DFT results

1. AuH in P63mc: WC N(E) within ~0.2 eV of EF 0.120 states/eV per atom